[DFT (r2SCAN)] orthorhombic Pd₄SnSb (Pnma, #62), neutral antimony vacancy (V_Sb): total magnetic moment change ΔM upon vacancy formation = 0.00 μB
[DFT (r2SCAN)] tetragonal VMo₂O₆ (P4₂/mnm, #136), neutral oxygen vacancy (Vac_O): total magnetic moment change ΔM upon vacancy formation = 1.85 μB
[DFT (r2SCAN)] Zr3NbC4 (C2/m), neutral C vacancy: total magnetic moment change ΔM upon vacancy formation = 0.00 μB
[DFT (r2SCAN)] Ca3GaAs3 (Pnma), neutral Ga vacancy (remark: unsure): total magnetic moment change ΔM upon vacancy formation = 0.00 μB
[DFT (r2SCAN)] monoclinic Bi₅TiNbWO₁₅ (C2, #5), neutral oxygen vacancy (V_O): total magnetic moment change ΔM upon vacancy formation = 0.00 μB
[DFT (r2SCAN)] rhombohedral SrSnO₃ (R3̄, #148), neutral oxygen vacancy (V_O): total magnetic moment change ΔM upon vacancy formation = 0.00 μB
[DFT (r2SCAN)] rhombohedral In₃GaO₆ (R3̄, #148), neutral gallium vacancy (V_Ga): total magnetic moment change ΔM upon vacancy formation = 1 μB
[DFT (r2SCAN)] monoclinic TaNb₄C₄ (Cm, #8), neutral carbon vacancy (V_C): total magnetic moment change ΔM upon vacancy formation = 0.00 μB
[DFT (r2SCAN)] CaAg3Ga2 (Cmmm), neutral Ca vacancy: total magnetic moment change ΔM upon vacancy formation = 0.00 μB
[DFT (r2SCAN)] orthorhombic Ti₃TaN₂ (Cmcm, #63), neutral nitrogen vacancy (V_N): total magnetic moment change ΔM upon vacancy formation = 0.00 μB
[DFT (r2SCAN)] ilmenite-type ZnTiO3 (R-3), neutral Ti vacancy: total magnetic moment change ΔM upon vacancy formation = 0.00 μB
[DFT (r2SCAN)] tetragonal Ca₃Ni₄Si₄N₃ (I4/mmm, #139), neutral nitrogen vacancy (V_N): total magnetic moment change ΔM upon vacancy formation = 0.00 μB
[r2SCAN+rVV10] monoclinic Ge₂SeS (P2₁/m, #11), neutral germanium vacancy (V_Ge): total magnetic moment change ΔM upon vacancy formation = 0.00 μB
[r2SCAN+U] NiP4O11 (P-1), neutral O vacancy: total magnetic moment change ΔM upon vacancy formation = 0.00 μB
[DFT (r2SCAN)] RuAsSe (P21/c), neutral Se vacancy: total magnetic moment change ΔM upon vacancy formation = 0.00 μB
[DFT (r2SCAN)] Sc3RhZn2 (Cmmm), neutral Zn vacancy: total magnetic moment change ΔM upon vacancy formation = 0.00 μB
[r2SCAN+rVV10] triclinic CsSb₂S₄ (P1̄, #2), neutral sulfur vacancy (V_S): total magnetic moment change ΔM upon vacancy formation = 0.00 μB
[DFT (r2SCAN)] orthorhombic CaNb₂O₆ (Pbcn, #60), neutral oxygen vacancy (V_O): total magnetic moment change ΔM upon vacancy formation = 0.00 μB
[DFT (r2SCAN)] Cu2ZnTiSe4 (Pmn21), neutral Cu vacancy: total magnetic moment change ΔM upon vacancy formation = 0.00 μB
[DFT (r2SCAN)] rhombohedral BaSr₂(PO₄)₂ (R3̄m, #166), neutral barium vacancy (V_Ba): total magnetic moment change ΔM upon vacancy formation = 2 μB
[r2SCAN+rVV10] monoclinic Ag₂HgSiTe₂S₂ (C2, #5), neutral tellurium vacancy (V_Te): total magnetic moment change ΔM upon vacancy formation = 0.00 μB
[DFT (r2SCAN)] monoclinic Rh₄SnSb₃ (Pm, #6), neutral antimony vacancy (V_Sb): total magnetic moment change ΔM upon vacancy formation = 0.00 μB
[r2SCAN+rVV10] monoclinic PbHg₂I₆ (C2/c, #15), neutral iodine vacancy (V_I): total magnetic moment change ΔM upon vacancy formation = 0.00 μB
[DFT (r2SCAN)] monoclinic Ti₈C₃N₂ (C2/m, #12), neutral nitrogen vacancy (V_N): total magnetic moment change ΔM upon vacancy formation = 0.00 μB
[DFT (r2SCAN)] Ba5V5O14 (P-3m1), neutral O vacancy: total magnetic moment change ΔM upon vacancy formation = 0.00 μB
[DFT (r2SCAN)] monoclinic Pd₁₃Ga₅ (C2/m, #12), neutral palladium vacancy (V_Pd): total magnetic moment change ΔM upon vacancy formation = 0.00 μB
[DFT (r2SCAN)] monoclinic Zr₂V₂C₃ (C2/m, #12), neutral carbon vacancy (Vac_C): total magnetic moment change ΔM upon vacancy formation = 0.00 μB
[r2SCAN+rVV10] orthorhombic Ag₂SiTeS₂ (Imm2, #44), neutral silver vacancy (V_Ag): total magnetic moment change ΔM upon vacancy formation = 0.00 μB
[DFT (r2SCAN)] orthorhombic LaTa₂N₄ (Cmcm, #63), neutral nitrogen vacancy (V_N): total magnetic moment change ΔM upon vacancy formation = 0.00 μB
[r2SCAN+rVV10] monoclinic In₃AsTe₃ (Cm, #8), neutral tellurium vacancy (V_Te): total magnetic moment change ΔM upon vacancy formation = 0.00 μB
[r2SCAN+rVV10] Cu2HgGeTe3S (Cm), neutral Cu vacancy: total magnetic moment change ΔM upon vacancy formation = 0.00 μB
[r2SCAN+D4] monoclinic Ga₂Se₃ (P2₁/m, #11), neutral selenium vacancy (V_Se): total magnetic moment change ΔM upon vacancy formation = 0.00 μB